Compound; Symmetry; System; Method; Remark; Result
FeCo5Ni2; I4/mmm; (100) surface, 3.5 Å film; PBEsol+SOC; doubtful: it includes the strain energy of another functional's geometry; surface energy per unit area 2.77 J/m²
RbVN2; Fd-3m; C substituting for N, 1 in 16; PET-MAD-S 1.6 (machine-learned potential); doubtful: the cell's symmetry or starting geometry may have kept it from a lower structure; substitution energy 3.63 eV
lutetium pyrosilicate (Lu2Si2O7); No. 14; (010) surface plane, 5.3-Å-thick slab; PBEsol; -; ionisation energy 6.47 eV
TiCu4; Pnma; (001) surface, 6.4 Å film; vdW-DF-cx; -; electronic DOS in a window of about ±0.2 eV centered on the Fermi energy 0.542 states/eV per atom
Y3Co2; No. 164; -; LDA; doubtful: it includes the strain energy of another functional's geometry; formation energy -0.13 eV per atom
ZrAu2Al2; -; (100) surface slab, thickness of about 8 Å, with substitution of the outermost Al by Ga; HSE06; -; computed VBM–CBM gap 0.00 eV
CaZn2GaAl(100) slab; No. 119; 10.1-Å-thick slab; r2SCAN; doubtful; electronic DOS in a window of about ±0.2 eV centered on the Fermi energy 0.369 states/eV per atom
HfSiO4; I41/amd; Pd substituting for Hf, 1 in 8; HSE06; doubtful: it includes the strain energy of another functional's geometry; substitution energy 13.62 eV
Ta2Mo2CN(10-10) slab; No. 164; 13.4-Å-thick slab; optB88-vdW; doubtful: it includes the strain energy of another functional's geometry; surface energy per unit area 3.14 J/m²
Pd4AuZn5; No. 123; -; PET-OMat-S (machine-learned potential); without LO-TO splitting; maximum zone-center phonon frequency (no LO-TO splitting) 196 cm^-1
Mg3Pt12Ge; No. 123; C_i⁰, 32-atom simulation cell, with respect to the elemental phases; PET-MAD-S 1.6 (machine-learned potential); -; ΔEf 1.69 eV
NbMo3As6; No. 8; -; r2SCAN; -; "lattice parameter a 13.32 Å; unit-cell parameter b 3.332 Å; lattice parameter c 9.664 Å"
RuSb(010) slab; No. 62; 9.5-Å-thick slab; HSE06; -; E_vac − EF 4.52 eV
L12 TiCo3; Pm-3m; Sn substituting for Co, 1 in 24; r2SCAN; doubtful: the cells may differ in a second way, such as a distortion that only some of them made, so their differences needn't come from the stated change; substitution energy 0.53 eV
Pt3TeS3Se2; No. 156; V_Te⁰, 36-atom simulation cell, with respect to the elemental phases; r2SCAN+D3(BJ); -; ΔEf 1.66 eV
CaPdBN; No. 129; -; r2SCAN+SOC; doubtful: it includes the strain energy of another functional's geometry; formation energy -1.04 eV per atom
MnAl12; No. 204; Si_Mn, 1/4 substitution; rSCAN; doubtful: it includes the strain energy of another functional's geometry; substitution energy 3.27 eV
In8Al2As8BiSb; No. 6; -; PET-MAD-S 1.6+D3(BJ) (machine-learned potential); -; formation energy -0.32 eV per atom
Sc2SbBi; No. 194; Cd_Sc, 1/16 substitution; HSE06; doubtful: it includes the strain energy of another functional's geometry; substitution energy 2.70 eV
Ti12ZnGa3; No. 123; In_Ga (site 2 of 2), 1/6 substitution; r2SCAN; -; "lattice parameter a 4.030 Å; lattice parameter c 16.05 Å; average distance from the impurity site to the 12 nearest atoms 2.894 Å; change in average atomic volume 1.454 %"
NbV2Ga2; -; (001) surface slab, ~10 Å thick ({110} of the parent tetragonal lattice); r2SCAN; -; total magnetic moment per atom 0.42 μB/atom
NaCrSe2(11-20) slab; No. 160; 3.7-Å-thick slab; PBEsol; -; maximum local spin moment 2.845 Bohr magnetons
Mg2Cu; No. 70; -; optB88-vdW; -; electronic DOS in a window of about ±0.4 eV centered on the Fermi energy 0.326 states/eV per atom
L12 FePd3; No. 221; Re_Pd, 1/24 substitution; optB86b-vdW; doubtful; "electronic DOS in a window of about ±0.4 eV centered on the Fermi energy 1.072 states/eV per atom; spin polarisation of the electronic states near the Fermi level -46.28 %; net spin magnetisation per cell 30.13 Bohr magnetons; maximum local spin moment 3.175 Bohr magnetons"